DFT results

At the SevenNet-l3i5 (machine-learned potential) level, niobium molybdenum indium carbide (NbMoInC) (P-3m1) shows a formation energy from the elements of -0.24 eV per atom.
At the vdW-DF-C09 level, the Zr-Rh-Ga compound ZrRhGa (P-62m) shows a formation energy from the elements of -0.84 eV per atom.
At the PET-OMat-S (machine-learned potential) level, Cd2Zn3S2Se3 (Imm2) shows a formation energy from the elements of -0.69 eV per atom.
According to WC, calcium titanium lead oxide (CaTiPb2O6) (F-43m) (remark: doubtful: it includes the strain energy of another functional's geometry) has a formation energy from the elements of -2.01 eV per atom.
According to SCAN, Ag8SF6 (R-3) (remark: doubtful: it includes the strain energy of another functional's geometry) has a formation energy from the elements of -0.95 eV per atom.
At the HSE06 hybrid DFT level, LaNi3PtIn6 (Amm2) shows a formation energy from the elements of -0.44 eV per atom.
According to TM, Zr3TaSi4C8 (P1) (remark: doubtful: it includes the strain energy of another functional's geometry) has a formation energy from the elements of -0.10 eV per atom.
According to vdW-DF2, MgCd2SSe2 (Imm2) has a formation energy from the elements of -1.03 eV per atom.